DFT results

Q: What does r²SCAN+rVV10 give for the band of the bend of SiH bonded to three Si (6 modes per cell) at the reacting site after the step Si-H* + SiCl4 → Si-SiCl3* + HCl on hydrogen-terminated silicon (100)-(2×1) with one hydrogen atom at each end of every dimer (slab model with a cell area of 1.2 nm²) (remark: the product may have lower forms)?
A: The intensity-weighted centroid of the harmonic frequencies is 620 cm⁻¹ and the harmonic wavenumber with deuterium substituted for hydrogen is 457 cm⁻¹.